Crystal & System & Theory & Remark & Result \\
\hline
low-density amorphous InGaZnO$_{4}$ (4.75 g/cm³) & O atom (bonded to 2 Ga and 1 Zn at 1.80 to 1.95 Å), pristine, quenched model 3 & HSE06 on r2SCAN geometries & such values missed their lab check; a learned potential made the glass & quadrupole coupling C_Q of ¹⁷O 5.96 MHz \\
amorphous InGaZnO_x (In/Ga/Zn molar ratio 5/1/3) & O atom (bonded to 2 In and 2 Zn; 3.20 Å from the defect) at an O vacancy holding two H (charge 0; as two H on metals; the missing O was bonded to 3 In and 1 Zn; nearest metals In at 2.0 Å, In at 2.5 Å, Zn at 2.5 Å, In at 2.7 Å and In at 2.8 Å) & DFT (r2SCAN) & such values missed their lab check; a learned potential made the glass; includes a lasting rearrangement of the glass & quadrupole coupling C_Q of ¹⁷O 2.44 MHz; field-gradient asymmetry η 0.33 \\